ZrSn3S8, sheet; WC; CBM depth below vacuum 6.0 eV
aluminum oxychloride, sheet; DFT-PBEsol; CBM depth below vacuum 1.9 eV
W₂MoS₃Se₃, sheet; DFT-PBEsol (remark: doubtful); CBM depth below vacuum 3.6 eV
antimony trisulfide, sheet; PBE+SOC; CBM depth below vacuum 5.3 eV
Ge₂SeTe, sheet, biaxial in-plane strain ε = +6%; rev-vdW-DF2; CBM depth below vacuum 4.1 eV
SnGeTe2, sheet, +2% biaxial strain in its plane; revPBE (remark: doubtful); CBM depth below vacuum 3.4 eV
InBr, sheet; hybrid DFT (HSE06); CBM depth below vacuum 2.4 eV
GeBrI, sheet, biaxial in-plane strain ε = +1.5%; HSE06@PBE (remark: doubtful); CBM depth below vacuum 3.8 eV